formula & space group & case & method & remark & m$_e$* [m₀] \\
\hline
h-BN & P63/mmc & -1% uniaxial strain along [1-100] & GFN1-xTB (tight binding) & - & 0.71 \\
tetragonal ordered Zr$_{0.5}$Ti$_{0.5}$O$_2$ & P$\bar{4}$m2, No. 115 & at 8 gigapascals & DFT (PBE) & doubtful & 0.99 \\
monoclinic ordered Hf$_{0.25}$Ti$_{0.75}$O$_2$ & C2/m, No. 12 & +0.8% [001] uniaxial strain & DFT (PBE) & doubtful & 0.97 \\
hexagonal silicon pyrophosphate & P6$_3$/m, No. 176 & under biaxial strain of -1% in the (0001) plane & DFT (PBEsol) & - & 0.54 \\
monoclinic Li$_4$YTaO$_6$ & C2, No. 5 & - & DFT (PBE) & - & 0.85 \\
rhombohedral Li$_2$Co$_3$TaO$_8$ & R$\bar{3}$m, No. 166 & -1% [0001] uniaxial strain & DFT (PBE) & - & 1.08 \\
YSc2AlN4 & P4/mmm & - & DFT (r2SCAN) & - & 0.25 \\
rhombohedral ordered Hg$_{0.2}$Zn$_{0.8}$S & R3m, No. 160 & +2.4% shear deformation between [0001] and [11$\bar{2}$0] & DFT (PBE) & - & 0.14 \\
KAg2PS4 & I-42m & +3% biaxial strain in the (100) plane, other dimensions held & DFT (PBEsol) & - & 0.23 \\
tetragonal Li$_2$SrSnS$_4$ & I$\bar{4}$2m, No. 121 & at 2 gigapascals & PBE+D3 & - & 0.80 \\
WSeTe & - & ultrathin sheet, under an in-plane biaxial strain of -2% & r²SCAN+D3(BJ) & - & 0.51 \\
orthorhombic TiGeO$_4$ & Pmmm, No. 47 & +2% [100] uniaxial strain & GLLB-SC & - & 0.48 \\
rhombohedral Hf$_4$Pt$_3$NiGe$_4$ & R3m, No. 160 & - & optB88-vdW & - & 1.13 \\
hexagonal GaB$_3$N$_2$P$_2$ & P$\bar{6}$m2, No. 187 & - & r²SCAN+rVV10 & - & 0.34 \\
trigonal Mg$_3$CdZn$_2$Se$_6$ & P3m1, No. 156 & - & DFT (PBE) & - & 0.13 \\
monoclinic MgZrTa$_2$O$_8$ & Cm, No. 8 & under biaxial strain of +2% in the (001) plane & DFT (PBE) & - & 1.53 \\
Cs4SnPb3Br12 & Im-3m & - & LAK & - & 0.24 \\
cubic double perovskite Ba$_2$BiSbO$_6$ & - & under biaxial strain of -1.2% in the (001) plane & DFT (r2SCAN) & - & 0.33 \\
trigonal zinc silicon nitride & P3m1, No. 156 & - & PBEsol+D3(BJ)+SOC & - & 0.24 \\
trigonal Sn$_3$SSe$_5$ & P3m1, No. 156 & - & rev-vdW-DF2 & - & 0.27 \\
BiScSTe2 & - & sheet, +1% biaxial strain in its plane & DFT (PBEsol) & - & 0.14 \\
GeBiSbTe4 & R3m & -1% biaxial strain in the (0001) plane & rev-vdW-DF2 & doubtful: the gap is so narrow that the bands may be inverted & 0.12 \\
tetragonal NaCuHfN$_2$ & P$\bar{4}$m2, No. 115 & - & DFT (PBE) & doubtful: the gap is so narrow that the bands may be inverted & 0.27 \\
orthorhombic ordered Mg$_{0.4}$Zn$_{0.6}$O & Imm2, No. 44 & under biaxial strain of -2.25% in the (001) plane & DFT (PBEsol) & - & 0.24 \\